Computed values

Q: What does r2SCAN+rVV10 give for HfO2 (Pbcn, SG 60) (clamped to the polar phase's (011) plane at +2% biaxial strain, in its own lowest orientation)?
A: The mean qB(Hf) is 2.74 e and the mean qB(O) is -1.37 e.

Task: estimate the r2SCAN+rVV10 result for orthorhombic Pca2₁ Hf0.5Zr0.5O2 ((111) film at 0% biaxial strain, one quasi-random Hf16Zr16O64 cell).
Answer: mean qB(Hf) 2.73 e, mean qB(Zr) 2.69 e and mean qB(O) -1.36 e